First-principles data

Q: What does r2SCAN give for calcium aluminum sulfide (Ca3Al2S6) in R3, no. 146?
A: The electron effective mass m* is 0.44 m₀.

Task: estimate the PBEsol result for cesium calcium magnesium sulfide (Cs2CaMg2S4) in C2/m, no. 12.
Answer: electron effective mass m* 0.29 m₀

Q: What does BLYP give for Si5Sn in P3m1 (remark: doubtful: the gap is so narrow that the bands may be inverted)?
A: The electron effective mass m* is 0.30 m₀.

Task: estimate the r2SCAN result for potassium thallium copper chloride (KTlCu2Cl4) in I222, no. 23.
Answer: electron effective mass m* 4.83 m₀

Task: estimate the LDA result for HgZn3S3Se in R3m, no. 160.
Answer: electron effective mass m* 0.10 m₀

Task: estimate the r2SCAN result for Al5P2AsBi2 in C2, no. 5 (remark: doubtful).
Answer: electron effective mass m* 0.31 m₀

Q: What does HSE06 give for Ba2TaVN6 in Amm2?
A: The electron effective mass m* is 0.73 m₀.

Q: What does r2SCAN give for BaZnOSe in P3m1, no. 156?
A: The electron effective mass m* is 0.21 m₀.

Q: What does r2SCAN give for beryllium cadmium zinc selenide (BeCdZn2Se4) in Cm, no. 8?
A: The electron effective mass m* is 0.15 m₀.

Q: What does LDA give for CsO4I in F-43m?
A: The electron effective mass m* is 0.42 m₀.

Task: estimate the r2SCAN result for the Li-Nb-Pt-Cd compound LiNbPtCd in F-43m, no. 216.
Answer: electron effective mass m* 0.26 m₀

Q: What does PBEsol give for Ag2HgZrTe4 in I-42m (remark: doubtful: the gap is so narrow that the bands may be inverted)?
A: The electron effective mass m* is 0.31 m₀.

Task: estimate the r2SCAN result for sodium manganese tin iodide (Na2MnSnI6) in R3, no. 146.
Answer: electron effective mass m* 0.85 m₀

Task: estimate the WC result for Na2MgZnB2N4 in C222, no. 21.
Answer: electron effective mass m* 0.43 m₀

Task: estimate the r2SCAN result for aluminum gallium indium nitride (Al3GaInN5) in Imm2, no. 44.
Answer: electron effective mass m* 0.39 m₀

Task: estimate the MVS result for Hg2Cd2SeTe3 in Fmm2, no. 42.
Answer: electron effective mass m* 0.12 m₀